First-principles data

With r2SCAN, we obtain for hcp yttrium a spin moment of yttrium of 0.41 Bohr magnetons.